Computed values

According to MS2, Cd3 Hg1 S2 Se2 (Amm2) has a conduction-band effective mass of 0.07 mₑ.
According to r²SCAN+D3(BJ), a substitutional rubidium impurity at the potassium site in CKNSe (P2_1/c) (1 in 8) has a ΔE_sub of -0.01 eV.
At the HSE06+D3(BJ) level, the zirconium vanadium telluride Zr2VTe6 (C2/m) (remark: doubtful: it includes the strain energy of another functional's geometry) shows a formation enthalpy of -0.84 eV atom⁻¹.
According to DFT (PBEsol), the (11-20) surface of Pd2Ni2AgIn5 intermetallic (P3m1) (slab thickness = 8.8 Å) has an electron work function of 4.52 eV.
According to r²SCAN+D3(BJ), a 2D form of hafnium tantalum titanium selenide HfTaTi2Se8 (Cm) (N = 2 layers) has a cleavage energy of 0.43 J/m^2.
At the r2SCAN meta-GGA level, the (110) surface of As1 In2 Sb1 (I-42d) (slab thickness = 13.4 Å) shows an E_vac − E_VBM of 4.91 eV.
According to r²SCAN+D3(BJ), the (100) surface of lanthanum osmium germanide LaOsGe3 (I4mm) (slab thickness = 17.7 Å) has an electron work function of 4.16 eV.
According to PET-OMat-S+D3(BJ) (machine-learned potential), Na2 S2 Sb1 Sc1 Se2 (P2/m) has an incompressibility of 47 GPa.
According to WC, Pt_Si in chalcopyrite magnesium silicon arsenide (1 out of 16) (remark: doubtful: the moment doesn't fit the electron count, so bands are partly filled on this k-mesh) has a total spin magnetic moment of the cell of 1.5 μ_B and a largest local magnetic moment (spin contribution) of 0.404 μ_B.
According to DFT (PBEsol), the barium calcium selenide BaCa3Se4 (P63/mmc) has a theoretical widest band gap in the vicinity of the Fermi level of 1.688 eV and a theoretical E_LUMO − E_HOMO of 1.688 eV.
According to EAM (force field), the (001) surface of Pd4Al intermetallic (P213) (slab thickness = 9.9 Å) has a specific surface energy of 1.52 J/m^2.
According to DFT-LDA, B substituting for C in NaCN4H3O (Pmma) (1 in 4) has a total spin magnetic moment of the cell of 1 μ_B and a largest local magnetic moment (spin contribution) of 0.225 μ_B.
According to r2SCAN meta-GGA, the (110) surface of B1 neptunium monoselenide (slab thickness = 8.0 Å) has a theoretical E_g of 0.00 eV.
According to vdW-DF, a sheet of CoCrS2Br2 (P21/m) (2 layers) has an electron affinity χ of 5.60 eV.
According to DFT (PBEsol), neutral W_Cr in inverse trirutile Cr2WO6 (P42/mnm) (supercell size: 36 atoms, reference: pure elements) (remark: not the ground state) has a formation energy E_f of 0.63 eV.
At the r2SCAN meta-GGA level, the (110) surface of La4YCu5 intermetallic (P4/mmm) (slab thickness = 10.0 Å) shows an avg. NN distance r_NN of 2.878 Å, a film thickness t from the outermost nuclear positions of 8.019 Å and a separation of the closest pair of atoms of 2.757 Å.